DFT results

## ScGa3O6 in Cm, +3% biaxial strain in the (001) plane
LDA results
me*: 0.28 m_e